First-principles data

[r2SCAN+U and HSE06] TmCrO4 (I4122): largest shear thickness coupling k2 = 0.1 %, largest clamped film e31f = 0.14 C/m², largest harvesting figure = 0.22 GPa